[r2SCANh] trigonal Ba₃SrTa₂O₉ [#164], neutral O vacancy defect (Vac_O) (6-fold site), 30-atom supercell: calculated maximum gap around the Fermi energy = 2.950 eV, calculated E_LUMO − E_HOMO = 1.002 eV